{"compound": "Mg₃Hf₄Zr₂N₃", "space_group": "P-1, #2", "method": "OFR2", "remark": "doubtful: it includes the strain energy of another functional's geometry", "energy of mixing from MgZr2N and MgHf2N in the C2/m structure [meV/atom]": -1.623}
{"compound": "Mg₃HfZr₅N₃", "space_group": "Cm, #8", "method": "hybrid DFT (HSE06)", "remark": "doubtful", "energy of mixing from MgZr2N and MgHf2N in the C2/m structure [meV/atom]": -1.465}